Crystal & Symmetry & System & experiment & Theory & Remark & Result \\
\hline
Sn$_{2}$CGe & Fmm2 & - & - & SevenNet-0 (machine-learned potential) & - & shear modulus (Hill average) 6.64 GPa; Young's modulus (Hill average) 18.60 GPa; Poisson's ratio (Hill average) 0.400; longitudinal speed of sound in a polycrystal 2.837 km/s; transverse speed of sound in a polycrystal 1.159 km/s; elastic Debye temperature 130.1 K \\
Ti6Al3CN2 & C2/m & - & - & hybrid DFT (HSE06) & without LO-TO splitting & highest zone-center phonon frequency 705 cm⁻¹ \\
KRbAl2O4 & I-4 & - & - & MACE-MPA-0 (machine-learned potential) & - & bulk modulus 69 GPa \\
LuCuSn & P6$_{3}$mc & - & - & BEEF-vdW & - & computed band gap 0.00 eV \\
copper monoxide (CuO) & Pnma & - & - & mBEEF & - & density of states within about 0.4 eV of the Fermi level 0.564 states/eV per atom \\
copper indium selenide (CuInSe$_{2}$) & P$\bar{4}$m2 & - & CuInSe2 (I-42d): thermal conductivity 3.7 W/(m K) (298 K), thermal conductivity 0.086 W/(cm K), or 8.6 W/(m K) (273 K) & PET-OMAD-S+D3(BJ) (machine-learned potential) & - & mean lattice thermal conductivity at 300 K 5.801 W/(m K); lattice thermal conductivity across the c axis at 300 K 6.199 W/(m K); lattice thermal conductivity along the c axis at 300 K 5.006 W/(m K); mean lattice thermal conductivity at 300 K with a single isotope of each element 5.863 W/(m K) \\
Mo$_{2}$WSe$_{6}$ & Cm & 0.5 GPa & - & rVV10 & - & volume 21.1 Å³ per atom \\
Ti4MoWC4 & Pm & +1.5% biaxial strain in the (001) plane & - & DFT (PBEsol) & - & lowest optical phonon at the zone centre (negative if imaginary) 128.9 cm⁻¹ \\
K2NaAs & F-43m & - & - & hybrid DFT (HSE06) & - & formation energy -0.36 eV per atom \\
Ga5P3Se3 & Pmm2 & - & - & hybrid DFT (HSE06) & - & computed band gap 1.58 eV \\
NbSe$_{2}$H & R3m & - & - & DSH & - & computed smallest direct gap 2.539 eV \\
RbLiMgSe$_{2}$ & I$\bar{4}$m2 & - & - & DD-r2SCANH & - & computed smallest direct gap 4.637 eV \\
Ca$_{2}$NI & P6$_{3}$/mmc & +3% (10$\bar{1}$0) biaxial strain, out-of-plane dimension fixed & - & r2SCAN+D3(BJ)-ATM & without LO-TO splitting & highest zone-center phonon frequency 456 cm⁻¹ \\
Au2Cu3 & R-3m & - & - & MACE-MPA-0 (machine-learned potential) & - & lowest optical phonon at the zone centre (negative if imaginary) 66.33 cm⁻¹ \\
Sn$_{4}$Pb$_{2}$SeTe$_{5}$ & P3m1 & - & - & hybrid DFT (HSE06) & - & computed smallest direct gap 0.352 eV \\
Ni7Al & I4/mmm & -1.5% biaxial strain in the (100) plane & - & DFT (PBEsol) & - & lowest optical phonon at the zone centre (negative if imaginary) 155.1 cm⁻¹ \\
Au$_{3}$TlTiS$_{4}$ & P$\bar{4}$3m & - & - & vdW-DF-cx & - & computed band gap 0.93 eV \\
Si$_{2}$CSn & Fmm2 & +3% equibiaxial strain in (010) & - & HISS & - & computed smallest direct gap 0.539 eV; energy relative to the unstrained cell 25.26 meV/atom; mean in-plane stress, positive in tension 7.011 GPa \\
Ag$_{3}$NbSe$_{2}$Te$_{2}$ & Cmm2 & - & - & DFT (PBEsol) & - & computed band gap 1.03 eV \\
AlZn$_{3}$ & R$\bar{3}$m & -1.5% equibiaxial strain in (0001) & - & PET-OMat-S (machine-learned potential) & without LO-TO splitting & highest zone-center phonon frequency 220 cm⁻¹ \\
KGaSnSeS$_{3}$ & P1 & - & - & AM05 & - & computed smallest direct gap 2.131 eV \\
CdMg4S2Se3 & Imm2 & - & - & AM05 & - & mean electron effective mass 0.20 electron masses \\
LiInGeF$_{6}$ & P312 & - & - & DFT (r2SCAN) & - & density 3.756 g/cm³; mean distance to the nearest neighbour 1.937 Å; lattice constant a 5.109 Å; lattice constant c 6.031 Å; mean distance from the In site to its 6 nearest neighbours 2.753 Å \\
CaIn$_{2}$TiO$_{6}$ & R3 & 3 GPa & - & DFT (PBEsol) & - & lowest optical phonon at the zone centre (negative if imaginary) 127.1 cm⁻¹; mean electronic relative permittivity 5.032; long-wavelength refractive index (mean over directions) 2.243; birefringence (extraordinary less ordinary index) -0.092 \\
Ba$_{2}$SrLa$_{3}$N$_{3}$O$_{3}$ & Cm & - & - & DFT (r2SCAN) & - & hole mass (harmonic mean over directions) 1.121 m_e; highest zone-centre vibration of the computed cell 456.4 cm⁻¹; energy of mixing from BaLaNO and SrLaNO in the R3m structure 3.871 meV/atom \\
KCuCl$_{2}$ & I$\bar{4}$2d & - & - & CHGNet 0.3.0 (machine-learned potential) & - & volume 24.8 Å³ per atom \\
BaSrPb$_{2}$Br$_{8}$ & P$\bar{1}$ & - & - & r2SCAN+rVV10 & - & density 4.781 g/cm³; mean distance to the nearest neighbour 3.051 Å; lattice constant a 7.635 Å; lattice constant b 7.648 Å; lattice constant c 9.149 Å; mean distance from Sr to its 6 nearest neighbours 3.056 Å \\
Ca4Po3S & Pm-3m & - & - & DD-r2SCANH & - & computed smallest direct gap 2.843 eV \\
SrNiZn$_{2}$ & R3m & - & - & DFT (r2SCAN) & without LO-TO splitting & highest zone-center phonon frequency 230 cm⁻¹ \\
Hf$_{2}$ZrSeTe$_{5}$ & P3m1 & - & - & optB88-vdW & - & formation energy -1.01 eV per atom \\
TiV$_{2}$ & Cmmm & - & - & PET-OMat-S (machine-learned potential) & - & bulk modulus 139 GPa \\
AuInSe4 & C2/m & - & - & HSEsol+SOC & - & volume 23.5 Å³ per atom \\